DFT results

HISS predicts that H interstitial in amorphous InGaZnO4 (cooling rate 270 K/ps) (168-atom sample no. 6, Fermi level at the conduction band minimum, against ½H2) (remark: a learned potential made the glass; not checked against measurements) has a minimum formation energy among the sites for charge +1 of -0.94 eV and a formation energy at the energetically preferred site for net charge -1, taking only the hydride form for the -1 state of 0.26 eV. DD-PBE0 gives hydrogen interstitial (H_i) in a-In-Ga-Zn-O with In:Ga:Zn = 5:1:6 (162-atom sample no. 2, Fermi level at the conduction band minimum, against ½H2) (remark: a learned potential made the glass; not checked against measurements) a minimum formation energy among the sites for charge +1 of -0.80 eV and a formation energy at the energetically preferred site for net charge -1, taking only the hydride form for the -1 state of 0.27 eV. DD-PBE0 gives interstitial H in amorphous In-Ga-Zn oxide (In:Ga:Zn = 1:4:1) (mean over samples, Fermi level at the conduction band minimum, against ½H2) (remark: a learned potential made the glass; not checked against measurements) a minimum formation energy among the sites for charge +1 of -0.24 eV and a formation energy at the energetically preferred site for net charge -1, taking only the hydride form for the -1 state of -0.22 eV. hybrid DFT (HSE06) gives interstitial H in amorphous In-Ga-Zn oxide (In:Ga:Zn = 5:1:3) (168-atom sample no. 3, Fermi level at the conduction band minimum, against ½H2) (remark: a learned potential made the glass; not checked against measurements; the trap may ionise in a larger cell; includes a lasting rearrangement of the glass) a most-stable-site formation energy (charge -1, OH plus two adjacent trapped electrons) of 0.73 eV. DD-PBE0 predicts that hydrogen interstitial (H_i) in a-In-Ga-Zn-O with In:Ga:Zn = 1:3:6 (154-atom sample no. 5, Fermi level at the conduction band minimum, against ½H2) (remark: a learned potential made the glass; not checked against measurements) has a minimum formation energy among the sites for charge +1 of -0.48 eV and a formation energy at the energetically preferred site for net charge -1, taking only the hydride form for the -1 state of 0.03 eV. HISS gives hydrogen interstitial (H_i) in a-In-Ga-Zn-O with In:Ga:Zn = 1:1:2 (162-atom sample no. 7, Fermi level at the conduction band minimum, against ½H2) (remark: a learned potential made the glass; not checked against measurements) a formation energy at the energetically preferred site for net charge -1, taking only the hydride form for the -1 state of 0.13 eV. DD-PBE0 gives oxygen vacancy in amorphous mixed In–Zn oxide, metal ratio In:Zn = 2:1 (168-atom sample no. 2, Fermi level at the conduction band minimum, against ½O2) (remark: a learned potential made the glass; not checked against measurements) a minimum formation energy among the sites for charge +2 of 1.63 eV and a minimum formation energy among the sites for charge 0 of 2.47 eV. hybrid DFT (HSE06) gives hydrogen interstitial (H_i) in a-In-Sn-Zn-O with In:Sn:Zn = 3:1:2 (145-atom sample no. 4, Fermi level at the conduction band minimum, against ½H2) (remark: a learned potential made the glass; not checked against measurements) a minimum formation energy among the sites for charge +1 of -1.17 eV, a formation energy at the energetically preferred site for net charge -1, taking only the hydride form for the -1 state of 1.12 eV and a most-stable-site formation energy (charge -1, OH plus two adjacent trapped electrons) of -0.05 eV. HISS gives interstitial H in amorphous In-Ga-Zn oxide (In:Ga:Zn = 3:1:1) (168-atom sample no. 7, Fermi level at the conduction band minimum, against ½H2) (remark: a learned potential made the glass; not checked against measurements) a minimum formation energy among the sites for charge +1 of -1.12 eV, a formation energy at the energetically preferred site for net charge -1, taking only the hydride form for the -1 state of 0.42 eV and a most-stable-site formation energy (charge -1, OH plus two adjacent trapped electrons) of -0.13 eV. HISS predicts that interstitial H in amorphous In-Ga-O with an In/Ga atomic ratio of 2/1 (180-atom sample no. 7, Fermi level at the conduction band minimum, against ½H2) (remark: a learned potential made the glass; not checked against measurements) has a minimum formation energy among the sites for charge +1 of -1.34 eV, a formation energy at the energetically preferred site for net charge -1, taking only the hydride form for the -1 state of 0.11 eV and a most-stable-site formation energy (charge -1, OH plus two adjacent trapped electrons) of 0.74 eV. HISS predicts that interstitial H in amorphous Ga-Zn-O with an Ga/Zn atomic ratio of 2/1 (168-atom sample no. 5, Fermi level at the conduction band minimum, against ½H2) (remark: a learned potential made the glass; not checked against measurements; includes a lasting rearrangement of the glass) has a most-stable-site formation energy (charge -1, OH plus two adjacent trapped electrons) of -0.99 eV. HSE06 (relaxed in HSE06) gives oxygen vacancy in amorphous mixed In–Zn oxide, metal ratio In:Zn = 1:3 (153-atom sample no. 3, Fermi level at the conduction band minimum, against ½O2) (remark: a learned potential made the glass; not checked against measurements) a minimum formation energy among the sites for charge +2 of 1.69 eV and a minimum formation energy among the sites for charge 0 of 2.57 eV. hybrid DFT (HSE06) gives hydrogen interstitial (H_i) in a-In-Ga-Zn-O with In:Ga:Zn = 4:1:1 (174-atom sample no. 7, Fermi level at the conduction band minimum, against ½H2) (remark: a learned potential made the glass; not checked against measurements; includes a lasting rearrangement of the glass) a most-stable-site formation energy (charge -1, OH plus two adjacent trapped electrons) of 0.34 eV. DFT (r2SCAN) gives oxygen vacancy in amorphous mixed In–Ga oxide, metal ratio In:Ga = 1:1 (180-atom sample no. 3, Fermi level at the conduction band minimum, against ½O2) (remark: a learned potential made the glass; not checked against measurements; corrected for the glass's own relaxation) a minimum formation energy among the sites for charge +2 of 1.61 eV. DD-PBE0 predicts that interstitial H in amorphous In-Ga oxide (In:Ga = 1:5) (180-atom sample no. 2, Fermi level at the conduction band minimum, against ½H2) (remark: a learned potential made the glass; not checked against measurements; includes a lasting rearrangement of the glass) has a most-stable-site formation energy (charge -1, OH plus two adjacent trapped electrons) of -0.71 eV. HISS gives oxygen vacancy in amorphous mixed Ga–Zn oxide, metal ratio Ga:Zn = 5:1 (174-atom sample no. 1, Fermi level at the conduction band minimum, against ½O2) (remark: a learned potential made the glass; not checked against measurements; corrected for the glass's own relaxation) a minimum formation energy among the sites for charge +2 of 4.13 eV. hybrid DFT (HSE06) gives interstitial H in amorphous In-Zn oxide (In:Zn = 1:2) (156-atom sample no. 3, Fermi level at the conduction band minimum, against ½H2) (remark: a learned potential made the glass; not checked against measurements; includes a lasting rearrangement of the glass) a most-stable-site formation energy (charge -1, OH plus two adjacent trapped electrons) of -0.11 eV. hybrid DFT (HSE06) predicts that interstitial H in amorphous In-Zn oxide (In:Zn = 1:5) (150-atom sample no. 4, Fermi level at the conduction band minimum, against ½H2) (remark: a learned potential made the glass; not checked against measurements) has a minimum formation energy among the sites for charge +1 of -1.13 eV and a formation energy at the energetically preferred site for net charge -1, taking only the hydride form for the -1 state of 0.67 eV. hybrid DFT (HSE06) predicts that hydrogen interstitial (H_i) in a-In-Ga-Zn-O with In:Ga:Zn = 2:1:3 (162-atom sample no. 2, Fermi level at the conduction band minimum, against ½H2) (remark: a learned potential made the glass; not checked against measurements) has a minimum formation energy among the sites for charge +1 of -1.29 eV and a formation energy at the energetically preferred site for net charge -1, taking only the hydride form for the -1 state of 0.66 eV. DD-PBE0 gives hydrogen interstitial (H_i) in a-In-Ga-Zn-O with In:Ga:Zn = 2:1:2 (161-atom sample no. 4, Fermi level at the conduction band minimum, against ½H2) (remark: a learned potential made the glass; not checked against measurements; corrected for the glass's own relaxation) a minimum formation energy among the sites for charge +1 of -1.14 eV.